[r²SCAN] monoclinic InAl7N8 in Cm, interstitial silicon atom, chemically ordered alloy (remark: the spin is unsure; a lower state may be missing; the guest may have taken a host atom's site): unpaired electrons (charge +4) = 0.0
[r²SCAN] rhombohedral ZnInGaO4 in R3m, titanium substituting for zinc (remark: the spin is unsure): unpaired electrons (charge +2) = 0.0, unpaired electrons (charge +1) = 1
[r²SCAN] zinc blende GeSi in F-43m, copper substituting for germanium: unpaired electrons (charge -1) = 0.0, unpaired electrons (charge -2) = 1
[r²SCAN] GeSi3 in P-4m2, Rh on Si's site, an ordered alloy, on the 1c site with 4 Si neighbours at a mean 2.36 Å (remark: the spin is unsure): unpaired electrons (charge +1) = 0.0, unpaired electrons (charge 0) = 1, unpaired electrons (charge -1) = 0.0, local moment on the Rh atom (charge 0, in its PAW sphere) = 0.21 μB
[r²SCAN] MgAl2O4 spinel, lanthanum substituting for aluminum: unpaired electrons (charge +1) = 1, unpaired electrons (charge 0) = 0.0
[r²SCAN] β-Ga2O3 in C2/m, Ce on Ga's site, on the 4i site with 6 O neighbours at a mean 2.00 Å: unpaired electrons (charge +1) = 0.0, unpaired electrons (charge 0) = 1
[r²SCAN] cubic SrTiO3 in Pm-3m, interstitial ruthenium atom (remark: the spin is unsure; a lower state may be missing): unpaired electrons (charge +4) = 2, unpaired electrons (charge +3) = 3, unpaired electrons (charge +1) = 1, unpaired electrons (charge 0) = 0.0, local moment on the Ru atom (charge +4, in its PAW sphere) = 1.39 μB, local moment on the Ru atom (charge +3, in its PAW sphere) = 2.10 μB
[r²SCAN] rutile SnO2 in P42/mnm, Ru on Sn's site (remark: the spin is unsure): unpaired electrons (charge +1) = 3, unpaired electrons (charge 0) = 2, local moment on the Ru atom (charge +1, in its PAW sphere) = 2.13 μB, local moment on the Ru atom (charge 0, in its PAW sphere) = 1.55 μB
[r2SCAN+rVV10] 2H-MoS2 in P6_3/mmc, manganese substituting for molybdenum: unpaired electrons (charge 0) = 1, unpaired electrons (charge -1) = 2, unpaired electrons (charge -2) = 3, local moment on the Mn atom (charge 0, in its PAW sphere) = 1.92 μB, local moment on the Mn atom (charge -1, in its PAW sphere) = 2.15 μB, local moment on the Mn atom (charge -2, in its PAW sphere) = 2.53 μB
[r2SCAN+rVV10] greenockite (CdS), phosphorus substituting for sulfur: unpaired electrons (charge +3) = 0.0, unpaired electrons (charge 0) = 1, unpaired electrons (charge -1) = 0.0
[r²SCAN] polar orthorhombic ZrO2, lithium substituting for zirconium: unpaired electrons (charge +1) = 0.0, unpaired electrons (charge 0) = 1, unpaired electrons (charge -1) = 0.0, unpaired electrons (charge -3) = 0.0, local moment on the Li atom (charge 0, in its PAW sphere) = 0.00 μB
[r2SCAN+rVV10] 2H-WS2, interstitial carbon atom (remark: the spin is unsure; a lower state may be missing): unpaired electrons (charge -1) = 1, unpaired electrons (charge -2) = 0.0, local moment on the C atom (charge -1, in its PAW sphere) = 0.02 μB
[r²SCAN] beta-SiC, vanadium substituting for carbon: unpaired electrons (charge +3) = 0.0, unpaired electrons (charge +2) = 1, unpaired electrons (charge +1) = 2, unpaired electrons (charge 0) = 3, local moment on the V atom (charge +2, in its PAW sphere) = 0.62 μB, local moment on the V atom (charge +1, in its PAW sphere) = 1.18 μB
[r²SCAN] ScAl7N8 in Cm, Ru on Al's site, an ordered alloy, on the 2a site with 4 N neighbours at a mean 1.91 Å (remark: the spin is unsure): unpaired electrons (charge +3) = 2, unpaired electrons (charge +2) = 1, unpaired electrons (charge +1) = 0.0, unpaired electrons (charge 0) = 1, unpaired electrons (charge -2) = 3, unpaired electrons (charge -3) = 2
[r²SCAN] triclinic HfZrO4 in P-1, indium substituting for zirconium, chemically ordered alloy: unpaired electrons (charge +1) = 0.0, unpaired electrons (charge 0) = 1, unpaired electrons (charge -1) = 0.0
[r2SCAN+rVV10] ZnTe in F-43m, Re on Zn's site (remark: the spin is unsure): unpaired electrons (charge +1) = 0.0, unpaired electrons (charge 0) = 1, local moment on the Re atom (charge 0, in its PAW sphere) = 0.63 μB
[r2SCAN+rVV10] rhombohedral Sb2Te3 in R-3m, interstitial W (remark: the spin is unsure; a lower state may be missing): unpaired electrons (charge +2) = 2, local moment on the W atom (charge +2, in its PAW sphere) = 1.33 μB
[r²SCAN] zinc-blende AlAs in F-43m, Co on Al's site: unpaired electrons (charge 0) = 2, unpaired electrons (charge -1) = 3, local moment on the Co atom (charge 0, in its PAW sphere) = 2.00 μB, local moment on the Co atom (charge -1, in its PAW sphere) = 2.28 μB
[r²SCAN] α-Si3N4, chromium substituting for silicon, 6c Wyckoff site, 4 N neighbors, mean distance 1.74 Å (remark: a lower state may be missing): unpaired electrons (charge -2) = 4, local moment on the Cr atom (charge -2, in its PAW sphere) = 3.15 μB
[r²SCAN] rutile MgF2 in P4_2/mnm, interstitial arsenic atom (remark: the spin is unsure; a lower state may be missing): unpaired electrons (charge +5) = 0.0, unpaired electrons (charge +3) = 0.0, unpaired electrons (charge +2) = 1, unpaired electrons (charge +1) = 0.0, unpaired electrons (charge 0) = 1, unpaired electrons (charge -1) = 0.0
[r²SCAN] bixbyite In2O3, interstitial cobalt atom (remark: a lower state may be missing): unpaired electrons (charge +4) = 1, unpaired electrons (charge +3) = 0.0, unpaired electrons (charge +2) = 3, unpaired electrons (charge +1) = 2, local moment on the Co atom (charge +4, in its PAW sphere) = 0.91 μB, local moment on the Co atom (charge +2, in its PAW sphere) = 2.57 μB
[r2SCAN+rVV10] tetragonal SnO, interstitial tungsten atom (remark: the spin is unsure; a lower state may be missing): unpaired electrons (charge +1) = 1, unpaired electrons (charge 0) = 0.0, local moment on the W atom (charge +1, in its PAW sphere) = 0.70 μB
[r2SCAN+rVV10] In3AlAs4 in P-43m, Fe on Al's site, an ordered alloy: unpaired electrons (charge 0) = 5, unpaired electrons (charge -1) = 4, local moment on the Fe atom (charge 0, in its PAW sphere) = 3.58 μB, local moment on the Fe atom (charge -1, in its PAW sphere) = 3.28 μB
[r²SCAN] cubic BAs in F-43m, fluorine substituting for arsenic: unpaired electrons (charge +1) = 1, unpaired electrons (charge 0) = 0.0, unpaired electrons (charge -1) = 1, local moment on the F atom (charge +1, in its PAW sphere) = 0.02 μB, local moment on the F atom (charge -1, in its PAW sphere) = 0.03 μB
[r2SCAN+rVV10] cubic In4AsP3 in P-43m, interstitial aluminum atom, chemically ordered alloy (remark: the spin is unsure; a lower state may be missing): unpaired electrons (charge +3) = 0.0, unpaired electrons (charge +2) = 1, unpaired electrons (charge +1) = 0.0, local moment on the Al atom (charge +2, in its PAW sphere) = 0.14 μB
[r²SCAN] zinc blende AlP, titanium substituting for aluminum (remark: the spin is unsure): unpaired electrons (charge +1) = 0.0, unpaired electrons (charge 0) = 1, unpaired electrons (charge -1) = 2, local moment on the Ti atom (charge 0, in its PAW sphere) = 0.84 μB, local moment on the Ti atom (charge -1, in its PAW sphere) = 1.40 μB
[r²SCAN] α-quartz SiO2 in P3221, interstitial Au (remark: the spin is unsure; a lower state may be missing): unpaired electrons (charge +2) = 1, unpaired electrons (charge +1) = 0.0, unpaired electrons (charge -1) = 0.0, local moment on the Au atom (charge +2, in its PAW sphere) = 0.53 μB
[r²SCAN] diamond cubic Si in Fd-3m, interstitial Cr (remark: a lower state may be missing): unpaired electrons (charge +1) = 5, unpaired electrons (charge 0) = 4, local moment on the Cr atom (charge +1, in its PAW sphere) = 3.31 μB, local moment on the Cr atom (charge 0, in its PAW sphere) = 3.03 μB
[r2SCAN+rVV10] 2H-MoTe2 in P63/mmc, Ge on Te's site (remark: a lower state may be missing): unpaired electrons (charge -1) = 1, local moment on the Ge atom (charge -1, in its PAW sphere) = 0.23 μB
[r²SCAN] α-CaF2, interstitial titanium atom (remark: the spin is unsure; a lower state may be missing; the guest may have taken a host atom's site): unpaired electrons (charge +4) = 0.0, unpaired electrons (charge +3) = 1, local moment on the Ti atom (charge +3, in its PAW sphere) = 0.91 μB
[r²SCAN] bixbyite Y2O3, interstitial ruthenium atom (remark: the spin is unsure; a lower state may be missing): unpaired electrons (charge -2) = 0.0, local moment on the Ru atom (charge +5, in its PAW sphere) = 1.93 μB, local moment on the Ru atom (charge +4, in its PAW sphere) = 1.41 μB, local moment on the Ru atom (charge +3, in its PAW sphere) = 0.83 μB, local moment on the Ru atom (charge +1, in its PAW sphere) = 0.84 μB, local moment on the Ru atom (charge 0, in its PAW sphere) = 1.76 μB
[r²SCAN] CuAu-ordered GaAlAs2 in P-4m2, Ti on Al's site, an ordered alloy (remark: the spin is unsure): unpaired electrons (charge +1) = 0.0, unpaired electrons (charge 0) = 1, unpaired electrons (charge -1) = 2, local moment on the Ti atom (charge 0, in its PAW sphere) = 0.85 μB, local moment on the Ti atom (charge -1, in its PAW sphere) = 1.41 μB